According to DFT-r2SCAN, Al2GaN3 (Imm2, #44) (-0.75% [001] uniaxial strain) has a longest Ga–X distance (X = first-shell neighbor) of 1.960 Å and a mean ε_trans of 0.262 %.